antimony orthophosphate in P2_1/m / r²SCAN+rVV10 with independent particles and HSE06's gap / IPA optical dielectric constant 3.45 / Abbe no. 37.5 / difference in optical absorption threshold between polarizations 0.09 eV / α(589 nm) 0.00 per μm
indium sesquiselenide in Imm2 / r2SCAN meta-GGA / ΔE_f -0.7 eV atom⁻¹; vs experimental value: In2Se3 (phase not stated): formation enthalpy = -82 kcal/mol (298 K)
CaSi4Y in P6/mmm / r2SCAN meta-GGA / volume per atom 20 Å^3/atom
BaO8Pb2V2 in R-3m / r2SCAN meta-GGA / total magnetic moment per atom 0.0 μB/atom
Cu2NaS2 in R-3m / r²SCAN+rVV10 / theoretical density 4.13 g/cm^3 / E_compound − E_competing phases 34 meV atom⁻¹ / cohesive energy 3.72 eV atom⁻¹ / D(E_F) 0.51 per eV per atom
HgSrTl2 in P4/mmm / r2SCAN meta-GGA / width of the spectral range with hyperbolic behavior 0.00 eV / chroma √(a*² + b*²) 7 / color coordinate L* 94 / CIELAB a* -3 / b* (yellowness/blueness) 6 / smallest principal plasma frequency ħω_p 6.43 eV
strontium tellurite in P2_1/m / HSE06 hybrid DFT / calculated E_g (direct) 3.12 eV
Au2Cd5Ti2 in I4/mmm / r²SCAN+rVV10 / ΔE_f -0.2 eV atom⁻¹
Ge6Rh7Yb4 in Im-3m / r2SCAN meta-GGA / ΔE_f -0.9 eV atom⁻¹
Ca3Cu2F4S2 in R-3m / optB86b-vdW / calculated band gap 1.8 eV
SrCa3Zr4O12 in P42mc / DFT (PBEsol) / ΔE_f -3.4 eV atom⁻¹
CaCdIn6 in Fm-3m / DFT (PBEsol) / total magnetic moment per atom 0.0 μB/atom